With r2SCAN on r2SCAN+rVV10 geometries, we obtain for a surface Al atom (bonded to 4 O and F, and to O of the adsorbate; 1.7 Å below the adsorbate-free surface's top heavy atom) beside intact adsorbed hexafluoroacetylacetone (enol) on amorphous Al2O3 with 7.2 F per nm² (coverage 0.90 per nm²) (remark: one small patch, and a learned potential made the glass; the surface is metastable, as it has a lower form) a ground-state q_Bader(Al) of 2.53 e and a final-state partial charge on Al from Bader analysis, including the charge of the core hole of 3.00 e.